DFT results

trigonal CoNi2Al3 (space group #164) was studied in DFT (PBEsol) (remark: doubtful: it includes the strain energy of another functional's geometry), where its energy of mixing from NiAl and CoAl in the Pm-3m structure equals 23.64 meV/atom.